{"formula": "B2 ZnSc", "xc": "PBEsol + Boltzmann transport with electron-phonon scattering", "remark": "the same calculation in r2SCAN missed its lab check on Hall coefficients for a constant mean free path; may not be converged", "ordinary low-field Hall coefficient RH at 295 K (negative for electrons) [×10⁻¹⁰ m³/C]": 0.048}
{"formula": "NaCl-type tin monophosphide", "case": "r2SCAN-optimized geometry", "xc": "r2SCAN + Boltzmann transport with a constant mean free path", "remark": "this method missed its lab check", "ordinary low-field Hall coefficient RH at 295 K (negative for electrons) [×10⁻¹⁰ m³/C]": -2.37}
{"formula": "Cu8BaP4", "sg": "I4/m", "case": "r2SCAN-optimized geometry", "xc": "HSE06 + Boltzmann transport with a constant mean free path", "remark": "the same calculation in r2SCAN missed its lab check; so anisotropic that a polycrystal's value can lie far from the mean", "normal Hall coefficient at 295 K (low field along a, negative for n-type conduction) [×10⁻¹⁰ m³/C]": 4.08, "ordinary Hall resistivity per unit field ρH/B at 295 K for weak B along c (negative for electron-like conduction) [×10⁻¹⁰ m³/C]": 4.87, "orientationally averaged weak-field ordinary Hall coefficient at 295 K [×10⁻¹⁰ m³/C]": 4.34}
{"formula": "Lu2Ni2Al", "sg": "Immm", "case": "r2SCAN structure, axes a < b < c", "xc": "HSE06 + Boltzmann transport with a constant mean free path", "remark": "the same calculation in r2SCAN missed its lab check; so anisotropic that a polycrystal's value can lie far from the mean", "normal Hall coefficient at 295 K (low field along a, negative for n-type conduction) [×10⁻¹⁰ m³/C]": -6.25, "ordinary low-field Hall coefficient RH for B ∥ b at 295 K (negative for electrons) [×10⁻¹⁰ m³/C]": 2.15, "ordinary Hall resistivity per unit field ρH/B at 295 K for weak B along c (negative for electron-like conduction) [×10⁻¹⁰ m³/C]": 1.50, "orientationally averaged weak-field ordinary Hall coefficient at 295 K [×10⁻¹⁰ m³/C]": -0.866}
{"formula": "GaRhY", "sg": "Pnma", "case": "r²SCAN meta-GGA geometry, axes labelled c, a, b from longest to shortest", "xc": "HSE06 + Boltzmann transport with a constant mean free path", "remark": "the same calculation in r2SCAN missed its lab check; so anisotropic that a polycrystal's value can lie far from the mean", "normal Hall coefficient at 295 K (low field along a, negative for n-type conduction) [×10⁻¹⁰ m³/C]": 5.56, "ordinary low-field Hall coefficient RH for B ∥ b at 295 K (negative for electrons) [×10⁻¹⁰ m³/C]": -11.6, "ordinary Hall resistivity per unit field ρH/B at 295 K for weak B along c (negative for electron-like conduction) [×10⁻¹⁰ m³/C]": 3.31, "orientationally averaged weak-field ordinary Hall coefficient at 295 K [×10⁻¹⁰ m³/C]": -0.897}
{"formula": "Bi2Pd2Sr", "sg": "P2_1/m", "case": "r²SCAN meta-GGA geometry, axes labelled c, a, b from longest to shortest", "xc": "r2SCAN + SOC + Boltzmann transport with a constant relaxation time", "remark": "the same calculation in r2SCAN missed its lab check on Hall coefficients for a constant mean free path; without dispersion, so weakly bound layers or chains may lie too far apart; a component's sign depends on the scattering that is assumed; so anisotropic that a polycrystal's value can lie far from the mean", "orientationally averaged weak-field ordinary Hall coefficient at 295 K [×10⁻¹⁰ m³/C]": 5.31}
{"formula": "ZrGeTe", "sg": "P4/nmm", "case": "r2SCAN structure", "xc": "LAK + Boltzmann transport with a constant mean free path", "remark": "the same calculation in r2SCAN missed its lab check; so anisotropic that a polycrystal's value can lie far from the mean", "normal Hall coefficient at 295 K (low field along a, negative for n-type conduction) [×10⁻¹⁰ m³/C]": -19.6, "ordinary Hall resistivity per unit field ρH/B at 295 K for weak B along c (negative for electron-like conduction) [×10⁻¹⁰ m³/C]": 1.60, "orientationally averaged weak-field ordinary Hall coefficient at 295 K [×10⁻¹⁰ m³/C]": -12.6}
{"formula": "Ni2BaSi2", "sg": "Cmcm", "case": "r²SCAN meta-GGA geometry, axes labelled c, a, b from longest to shortest", "xc": "r2SCAN + Boltzmann transport with a constant mean free path", "remark": "this method missed its lab check; the mean Hall coefficient's sign depends on the scattering that is assumed; the bands' parts of the mean Hall coefficient nearly cancel, so unequal scattering could change even its sign", "normal Hall coefficient at 295 K (low field along a, negative for n-type conduction) [×10⁻¹⁰ m³/C]": -0.582, "ordinary low-field Hall coefficient RH for B ∥ b at 295 K (negative for electrons) [×10⁻¹⁰ m³/C]": 4.74, "ordinary Hall resistivity per unit field ρH/B at 295 K for weak B along c (negative for electron-like conduction) [×10⁻¹⁰ m³/C]": -6.39, "orientationally averaged weak-field ordinary Hall coefficient at 295 K [×10⁻¹⁰ m³/C]": -0.743}
{"formula": "Ni11Hf9", "sg": "I4/m", "case": "r2SCAN-optimized geometry", "xc": "r2SCAN + Boltzmann transport with a constant mean free path", "remark": "this method missed its lab check; the bands' parts of the mean Hall coefficient nearly cancel, so unequal scattering could change even its sign", "normal Hall coefficient at 295 K (low field along a, negative for n-type conduction) [×10⁻¹⁰ m³/C]": 2.11, "ordinary Hall resistivity per unit field ρH/B at 295 K for weak B along c (negative for electron-like conduction) [×10⁻¹⁰ m³/C]": 8.57, "orientationally averaged weak-field ordinary Hall coefficient at 295 K [×10⁻¹⁰ m³/C]": 4.26}
{"formula": "AlYGe", "sg": "Cmcm", "case": "structure optimized with r2SCAN, axes chosen so that b > c > a", "xc": "LAK + Boltzmann transport with a constant mean free path", "remark": "the same calculation in r2SCAN missed its lab check; a component's sign depends on the scattering that is assumed; so anisotropic that a polycrystal's value can lie far from the mean", "normal Hall coefficient at 295 K (low field along a, negative for n-type conduction) [×10⁻¹⁰ m³/C]": 0.850, "ordinary low-field Hall coefficient RH for B ∥ b at 295 K (negative for electrons) [×10⁻¹⁰ m³/C]": 0.333, "ordinary Hall resistivity per unit field ρH/B at 295 K for weak B along c (negative for electron-like conduction) [×10⁻¹⁰ m³/C]": 10.8, "orientationally averaged weak-field ordinary Hall coefficient at 295 K [×10⁻¹⁰ m³/C]": 4.00}
{"formula": "HfCuSi", "sg": "Pnma", "case": "r2SCAN structure, axes b < a < c", "xc": "LAK + Boltzmann transport with a constant relaxation time", "remark": "the same calculation in r2SCAN missed its lab check on Hall coefficients for a constant mean free path", "normal Hall coefficient at 295 K (low field along a, negative for n-type conduction) [×10⁻¹⁰ m³/C]": 3.98, "ordinary low-field Hall coefficient RH for B ∥ b at 295 K (negative for electrons) [×10⁻¹⁰ m³/C]": 3.74, "ordinary Hall resistivity per unit field ρH/B at 295 K for weak B along c (negative for electron-like conduction) [×10⁻¹⁰ m³/C]": 2.87, "orientationally averaged weak-field ordinary Hall coefficient at 295 K [×10⁻¹⁰ m³/C]": 3.53}
{"formula": "PdMg2Sr", "sg": "Cmcm", "case": "structure optimized with r2SCAN, axes chosen so that b > c > a", "xc": "LAK + Boltzmann transport with a constant relaxation time", "remark": "the same calculation in r2SCAN missed its lab check on Hall coefficients for a constant mean free path; a component's sign depends on the scattering that is assumed; so anisotropic that a polycrystal's value can lie far from the mean", "normal Hall coefficient at 295 K (low field along a, negative for n-type conduction) [×10⁻¹⁰ m³/C]": -1.52, "ordinary low-field Hall coefficient RH for B ∥ b at 295 K (negative for electrons) [×10⁻¹⁰ m³/C]": 0.572, "ordinary Hall resistivity per unit field ρH/B at 295 K for weak B along c (negative for electron-like conduction) [×10⁻¹⁰ m³/C]": 0.641, "orientationally averaged weak-field ordinary Hall coefficient at 295 K [×10⁻¹⁰ m³/C]": -0.101}
{"formula": "Au2Lu", "sg": "I4/mmm", "case": "r2SCAN-optimized geometry", "xc": "HSE06 + Boltzmann transport with a constant relaxation time", "remark": "the same calculation in r2SCAN missed its lab check on Hall coefficients for a constant mean free path", "normal Hall coefficient at 295 K (low field along a, negative for n-type conduction) [×10⁻¹⁰ m³/C]": -3.76, "ordinary Hall resistivity per unit field ρH/B at 295 K for weak B along c (negative for electron-like conduction) [×10⁻¹⁰ m³/C]": 1.09, "orientationally averaged weak-field ordinary Hall coefficient at 295 K [×10⁻¹⁰ m³/C]": -2.15}
{"formula": "Ga4YLi", "sg": "P-6m2", "case": "r2SCAN-optimized geometry", "xc": "LAK + Boltzmann transport with a constant relaxation time", "remark": "the same calculation in r2SCAN missed its lab check on Hall coefficients for a constant mean free path; the mean Hall coefficient's sign depends on the scattering that is assumed", "normal Hall coefficient at 295 K (low field along a, negative for n-type conduction) [×10⁻¹⁰ m³/C]": 14.9, "ordinary Hall resistivity per unit field ρH/B at 295 K for weak B along c (negative for electron-like conduction) [×10⁻¹⁰ m³/C]": 105, "orientationally averaged weak-field ordinary Hall coefficient at 295 K [×10⁻¹⁰ m³/C]": 45.0}
{"formula": "Heusler InTiNi2", "case": "r2SCAN-optimized geometry", "xc": "r2SCAN + SOC + Boltzmann transport with a constant relaxation time", "remark": "the same calculation in r2SCAN missed its lab check on Hall coefficients for a constant mean free path; the lattice has imaginary phonons at 295 K in one or more functionals; the mean Hall coefficient's sign depends on the scattering that is assumed", "ordinary low-field Hall coefficient RH at 295 K (negative for electrons) [×10⁻¹⁰ m³/C]": 0.412}
{"formula": "Ni2W3N", "sg": "P4_132", "case": "r2SCAN-optimized geometry", "xc": "PBEsol + Boltzmann transport with a constant relaxation time", "remark": "the same calculation in r2SCAN missed its lab check on Hall coefficients for a constant mean free path", "ordinary low-field Hall coefficient RH at 295 K (negative for electrons) [×10⁻¹⁰ m³/C]": 3.89}
{"formula": "Y2Au2In", "sg": "P4/mbm", "case": "r2SCAN structure", "xc": "LAK + Boltzmann transport with a constant mean free path", "remark": "the same calculation in r2SCAN missed its lab check; the mean Hall coefficient's sign depends on the scattering that is assumed; so anisotropic that a polycrystal's value can lie far from the mean", "normal Hall coefficient at 295 K (low field along a, negative for n-type conduction) [×10⁻¹⁰ m³/C]": 1.13, "ordinary Hall resistivity per unit field ρH/B at 295 K for weak B along c (negative for electron-like conduction) [×10⁻¹⁰ m³/C]": -0.845, "orientationally averaged weak-field ordinary Hall coefficient at 295 K [×10⁻¹⁰ m³/C]": 0.471}
{"formula": "RhScGe", "sg": "P-62m", "case": "r2SCAN-optimized geometry", "xc": "r2SCAN + Boltzmann transport with a constant relaxation time", "remark": "this method missed its lab check on Hall coefficients for a constant mean free path; the mean Hall coefficient's sign depends on the scattering that is assumed; so anisotropic that a polycrystal's value can lie far from the mean", "normal Hall coefficient at 295 K (low field along a, negative for n-type conduction) [×10⁻¹⁰ m³/C]": 4.32, "ordinary Hall resistivity per unit field ρH/B at 295 K for weak B along c (negative for electron-like conduction) [×10⁻¹⁰ m³/C]": 0.294, "orientationally averaged weak-field ordinary Hall coefficient at 295 K [×10⁻¹⁰ m³/C]": 2.98}
{"formula": "α-molybdenum disilicide", "case": "r2SCAN-optimized geometry", "xc": "PBEsol + Boltzmann transport with a constant mean free path", "remark": "the same calculation in r2SCAN missed its lab check", "normal Hall coefficient at 295 K (low field along a, negative for n-type conduction) [×10⁻¹⁰ m³/C]": -13.4, "ordinary Hall resistivity per unit field ρH/B at 295 K for weak B along c (negative for electron-like conduction) [×10⁻¹⁰ m³/C]": 40.7, "orientationally averaged weak-field ordinary Hall coefficient at 295 K [×10⁻¹⁰ m³/C]": 4.62}
{"formula": "SnNi2Hf2", "sg": "P4/mbm", "case": "r2SCAN-optimized geometry", "xc": "r2SCAN + Boltzmann transport with a constant mean free path", "remark": "this method missed its lab check; so anisotropic that a polycrystal's value can lie far from the mean", "normal Hall coefficient at 295 K (low field along a, negative for n-type conduction) [×10⁻¹⁰ m³/C]": 0.409, "ordinary Hall resistivity per unit field ρH/B at 295 K for weak B along c (negative for electron-like conduction) [×10⁻¹⁰ m³/C]": 10.5, "orientationally averaged weak-field ordinary Hall coefficient at 295 K [×10⁻¹⁰ m³/C]": 3.76}
{"formula": "alpha-Ta5Si3", "sg": "I4/mcm", "case": "r2SCAN structure", "xc": "PBEsol + Boltzmann transport with a constant relaxation time", "remark": "the same calculation in r2SCAN missed its lab check on Hall coefficients for a constant mean free path", "normal Hall coefficient at 295 K (low field along a, negative for n-type conduction) [×10⁻¹⁰ m³/C]": -4.89, "ordinary Hall resistivity per unit field ρH/B at 295 K for weak B along c (negative for electron-like conduction) [×10⁻¹⁰ m³/C]": -7.71, "orientationally averaged weak-field ordinary Hall coefficient at 295 K [×10⁻¹⁰ m³/C]": -5.83}
{"formula": "Y2RhSi3", "sg": "P63/mmc", "case": "r2SCAN structure", "xc": "PBEsol + Boltzmann transport with a constant relaxation time", "remark": "the same calculation in r2SCAN missed its lab check on Hall coefficients for a constant mean free path", "normal Hall coefficient at 295 K (low field along a, negative for n-type conduction) [×10⁻¹⁰ m³/C]": 3.90, "ordinary Hall resistivity per unit field ρH/B at 295 K for weak B along c (negative for electron-like conduction) [×10⁻¹⁰ m³/C]": 29.4, "orientationally averaged weak-field ordinary Hall coefficient at 295 K [×10⁻¹⁰ m³/C]": 12.4}
{"formula": "antiperovskite Sc3InN", "sg": "Pm-3m", "case": "r2SCAN structure", "xc": "LAK + Boltzmann transport with a constant relaxation time", "remark": "the same calculation in r2SCAN missed its lab check on Hall coefficients for a constant mean free path", "ordinary low-field Hall coefficient RH at 295 K (negative for electrons) [×10⁻¹⁰ m³/C]": -4.30}
{"formula": "elemental mercury", "sg": "P6/mmm", "case": "r2SCAN-optimized geometry", "xc": "PBEsol + Boltzmann transport with a constant relaxation time", "remark": "the same calculation in r2SCAN missed its lab check on Hall coefficients for a constant mean free path; the lattice has imaginary phonons at 295 K in one or more functionals", "normal Hall coefficient at 295 K (low field along a, negative for n-type conduction) [×10⁻¹⁰ m³/C]": -6.41, "ordinary Hall resistivity per unit field ρH/B at 295 K for weak B along c (negative for electron-like conduction) [×10⁻¹⁰ m³/C]": -6.17, "orientationally averaged weak-field ordinary Hall coefficient at 295 K [×10⁻¹⁰ m³/C]": -6.33}